First-principles data

crystal	method	net moment [μB/atom]
CdI2-type TiTe2	AM05	0.00